crystal	case	functional	remark	result
In-substituted wurtzite Ga0.75Sc0.25N (4.17% cation-site substitution)	cell relaxed to zero stress, single Ga34Sc12In2N48 SQS, lowest-energy polarization inversion path found with no imposed uniformity, 48 f.u.	HSE06 on r²SCAN+rVV10 geometries	-	calculated band gap (at the transition state) 3.12 eV
an antiparallel bilayer of ZrSe2 in AbC AcB stacking	at -2% biaxial strain, sites lettered from the bottom, anions in capitals	HSE06 on r²SCAN+rVV10 geometries	not checked against measurements	calculated band gap 0.83 eV